{"formula": "GaIn2P2As", "sg": "I-4m2, tetragonal", "case": "V(In)^{0} center, 30-atom cell, chemical potentials of the pure elements", "xc": "DFT-PBEsol", "defect formation enthalpy ΔHf [eV]": 3.3}
{"formula": "Ni3W", "sg": "P6_3/mmc, hexagonal", "case": "(0001) facet, film thickness 8.4 Å", "xc": "DFT-PBEsol", "density of states N(E) averaged over approximately EF ± 0.2 eV [states/eV per atom]": 0.773}
{"formula": "Cu2Ba2O3", "case": "(100) slab, thickness: approx. 13 Å, indexing: ordered cell, substitution: Sr for outermost Ba", "xc": "DFT-r2SCAN", "calculated minimum direct band gap [eV]": 2.128}
{"formula": "Sn2Pb3STe4", "sg": "R3m, rhombohedral", "xc": "vdW-DF2", "remark": "doubtful", "harmonic mean of the directional hole effective masses [m_e]": 0.130}
{"formula": "chalcopyrite CuGaS2", "sg": "I-42d", "case": "C substituting for Ga, 25% C", "xc": "WC", "total spin magnetic moment of the cell [μB]": 0.990, "largest local magnetic moment (spin contribution) [μB]": 0.185}
{"formula": "Y4SbAsSe2", "sg": "P2/m, monoclinic", "xc": "DFT-r2SCAN", "density of states N(E) averaged over approximately EF ± 0.4 eV [states/eV per atom]": 0.356}
{"formula": "Sr2SeBr2", "case": "Te(Br) center in a sheet, substitution level 1/14", "xc": "DFT (LDA)", "calculated maximum gap around the Fermi energy [eV]": 2.721, "calculated E_LUMO − E_HOMO [eV]": 0.078}
{"formula": "VCu3S2Te2", "sg": "Cmm2, orthorhombic", "xc": "DFT-PBEsol", "conduction-band effective mass [m_e]": 1.29}
{"formula": "NiPd2CoFe4", "sg": "P4/mmm, tetragonal", "case": "V(Fe)^{0} center, 32-atom cell, chemical potentials of the pure elements", "xc": "DFT-PBEsol", "defect formation enthalpy ΔHf [eV]": 1.7}
{"formula": "NiRu2Ba3O9", "sg": "P-3m1, trigonal", "case": "Fe(Ru) center, substitution level 1/4", "xc": "DFT-HSE06", "remark": "not the ground state; doubtful: the cell isn't fully relaxed", "calculated maximum gap around the Fermi energy [eV]": 0.565, "calculated E_LUMO − E_HOMO [eV]": 0.565, "total spin magnetic moment of the cell [μB]": 16, "largest local magnetic moment (spin contribution) [μB]": 2.998}
{"formula": "Al3Ti2", "sg": "P4/m, tetragonal", "case": "(1 1 0) facet, film thickness 4.4 Å", "xc": "DFT-r2SCAN", "calculated VBM–CBM gap [eV]": 0.0}
{"formula": "Ta4Ba3O12", "sg": "Im-3m, cubic", "case": "Sb(Ta) center, substitution level 1/8", "xc": "DFT-HSE06", "density of states N(E) averaged over approximately EF ± 0.4 eV [states/eV per atom]": 0.079}
{"formula": "Cu5NiCo", "sg": "C2/c, monoclinic", "xc": "DFT-PBEsol", "net magnetic moment μ [Bohr magnetons per atom]": 0.2}
{"formula": "Ga3BN3P", "sg": "P3m1, trigonal", "case": "(11-20) facet, film thickness 4.8 Å", "xc": "DFT-PBEsol", "calculated minimum direct band gap [eV]": 1.223}
{"formula": "W2N3", "sg": "P63/mmc", "case": "S substituting for N (3-fold site), 1 in 24", "xc": "rVV10", "density of states N(E) averaged over approximately EF ± 0.4 eV [states/eV per atom]": 0.366}
{"formula": "AuPd2", "sg": "C2/c, monoclinic", "case": "(0 0 1) facet, film thickness 9.2 Å", "xc": "PET-MAD-S 1.6 (machine-learned potential)", "surface energy σ [J m-2]": 1.2}